Sn3GeRuP4 (space group P1) | MS-PBEl (remark: doubtful: it includes the strain energy of another functional's geometry) | E_mix (ref. Ge4RuP4 and Sn4RuP4, both P1) 28.12 meV atom⁻¹
SnGe3RuP4 (space group P1) | DFT-HSE06 | E_mix (ref. Ge4RuP4 and Sn4RuP4, both P1) 34.63 meV atom⁻¹